| compound | functional | work of separation [J/m²] | shortest distance across [Å] | contact potential [eV] |
|---|---|---|---|---|
| I41/amd Sn(110) on C2/m TiO(20-1) | r2SCAN+rVV10 | 1.81 | 2.83 | 1.76 |